Calculated properties

Formula, Case, Functional, Remark, WF [eV]
FeMg2O6, two-dimensional structure, PBEsol, "doubtful: the run may have ended in a false, metastable or unconverged electronic or spin state", 8.20
LaYTe6, "sheet, +0.75% biaxial strain in its plane", PBE, -, 4.94
FeSe, "sheet, +0.5% biaxial strain in its plane", LDA, doubtful, 4.36
NbSe4W, "two-dimensional structure, in-plane strain: +1.5%, biaxial", vdW-DF, -, 5.54
Te5Zr, "two-dimensional structure, in-plane strain: +0.75%, biaxial", HSE06, "doubtful: the step to a band edge, which was taken from another method's bands, may not hold here", 4.47
C, sheet, r2SCAN, doubtful, 4.27
CrS8Sn2W, "two-dimensional structure, in-plane strain: +4.5%, biaxial", optB86b-vdW, doubtful, 4.06
STeTi, two-dimensional structure, RPBE, doubtful, 4.99
Si, two-dimensional structure, RPBE, -, 4.44
Cl4CuMg, two-dimensional structure, PBEsol, -, 6.49
S3SeWZr, two-dimensional structure, PBEsol, doubtful, 5.80
PtS3SeTa, "two-dimensional structure, in-plane strain: +2%, biaxial", r2SCAN, -, 5.00
AsBrTa, two-dimensional structure, PBE, doubtful, 3.78
SnTe4Zr, two-dimensional structure, LDA, -, 5.40
Se2Ta, "two-dimensional structure, uniaxial strain of -1.5% parallel to the shortest primitive vector", r2SCAN, -, 5.49
ReSSe, two-dimensional structure, PBE, doubtful, 4.16
GeSSe, "sheet, -1.5% biaxial strain in its plane", PBEsol, "doubtful: the k-mesh, or the interpolation on it, may be too coarse", 5.69
Mo3Nb2S12V, two-dimensional structure, PBE, -, 6.01
NbS3SeW, "two-dimensional structure, uniaxially strained in-plane by +1.5%, normal to a shortest lattice vector", r2SCAN, doubtful, 6.01
MoS6TiZr, two-dimensional structure, PW91, -, 5.75
Mo2Se8TaTi, two-dimensional structure, LDA, -, 5.75
HfMoSe6Zr, two-dimensional structure, LDA, -, 5.54
S2W, two-dimensional structure, rev-vdW-DF2, doubtful, 5.81
MoZrTaS6, "sheet, on the lattice of MoZrTaSe6", WC, -, 5.63